DFT results

- amorphous InGaZnO4, In atom (neighbours O at 2.08, 2.17, 2.18, 2.19 and 2.22 Å; nearest metal Zn at 2.92 Å; 2.35 Å from the defect) at an O vacancy (charge +1; the missing O was bonded to 2 In, 1 Ga and 1 Zn; nearest metals Ga at 1.7 Å, In at 2.4 Å, Zn at 2.6 Å, In at 2.8 Å and Zn at 3.2 Å): r²SCAN (remark: a learned potential made the glass; this form is never the stable one in HSE06) s-channel spin population in the atom's projector augmented-wave sphere 0.017 electrons, p contribution to the atom's net spin in its projector augmented-wave (PAW) sphere 0.015 electrons, n_d↑ − n_d↓ in the atom's PAW sphere 0.006 electrons